DFT results

- Ni2RuPt (P4/mmm): r2SCAN Bader partial charge averaged over Ni sites 0.20 e, Bader partial charge averaged over Ru sites 0.00 e, Bader partial charge averaged over Pt sites -0.40 e
- YCuOSe (P4/nmm): r2SCAN Bader partial charge averaged over Y sites 2.16 e, Bader partial charge averaged over Cu sites 0.35 e, Bader partial charge averaged over O sites -1.42 e, Bader partial charge averaged over Se sites -1.09 e
- TiNb2Ir9 (P4/mmm): r2SCAN Bader partial charge averaged over Ti sites 1.65 e, Bader partial charge averaged over Nb sites 1.67 e, Bader partial charge averaged over Ir sites -0.56 e
- Ba5HfN4F2 (Amm2): r2SCAN Bader partial charge averaged over Ba sites 1.38 e, Bader partial charge averaged over Hf sites 2.20 e, Bader partial charge averaged over N sites -1.84 e, Bader partial charge averaged over F sites -0.88 e
- Y4PtTeSe2 (P2/m): r2SCAN+rVV10 Bader partial charge averaged over Y sites 1.75 e, Bader partial charge averaged over Pt sites -2.41 e, Bader partial charge averaged over Te sites -1.48 e, Bader partial charge averaged over Se sites -1.54 e
- La8CuGa2 (C2/m): r2SCAN Bader partial charge averaged over La sites 0.64 e, Bader partial charge averaged over Cu sites -1.65 e, Bader partial charge averaged over Ga sites -1.74 e
- Y3Ni4Sn4 (Immm): r2SCAN Bader partial charge averaged over Y sites 1.71 e, Bader partial charge averaged over Ni sites -0.68 e, Bader partial charge averaged over Sn sites -0.60 e
- Lu3Ge4 (Cmcm): r2SCAN Bader partial charge averaged over Lu sites 1.57 e, Bader partial charge averaged over Ge sites -1.17 e
- Tl4SrCl6 (R-3c): r2SCAN+rVV10 Bader partial charge averaged over Tl sites 0.74 e, Bader partial charge averaged over Sr sites 1.59 e, Bader partial charge averaged over Cl sites -0.76 e
- ZrTi5Ru4 (P4/mmm): r2SCAN Bader partial charge averaged over Zr sites -0.02 e, Bader partial charge averaged over Ti sites 1.23 e, Bader partial charge averaged over Ru sites -1.54 e
- Sn2TeSe2 (Immm): r2SCAN+rVV10 Bader partial charge averaged over Sn sites 1.00 e, Bader partial charge averaged over Te sites -0.51 e, Bader partial charge averaged over Se sites -0.74 e
- Hf3Ni12Ga (P4/mmm): r2SCAN Bader partial charge averaged over Hf sites 1.59 e, Bader partial charge averaged over Ni sites -0.44 e, Bader partial charge averaged over Ga sites 0.44 e
- HfCu2Zn (Fm-3m): r2SCAN Bader partial charge averaged over Hf sites 1.54 e, Bader partial charge averaged over Cu sites -0.72 e, Bader partial charge averaged over Zn sites -0.11 e
- Ba2Fe2P2N (C2/m): r2SCAN Bader partial charge averaged over Ba sites 1.33 e, Bader partial charge averaged over Fe sites 0.77 e, Bader partial charge averaged over P sites -1.35 e, Bader partial charge averaged over N sites -1.51 e
- Rb2HgPdI6 (I4/mmm): r2SCAN+rVV10 Bader partial charge averaged over Rb sites 0.88 e, Bader partial charge averaged over Hg sites 0.36 e, Bader partial charge averaged over Pd sites 0.19 e, Bader partial charge averaged over I sites -0.38 e
- K3MnRe2O9 (P-3m1): r2SCAN+U Bader partial charge averaged over K sites 0.85 e, Bader partial charge averaged over Mn sites 1.62 e, Bader partial charge averaged over Re sites 2.95 e, Bader partial charge averaged over O sites -1.12 e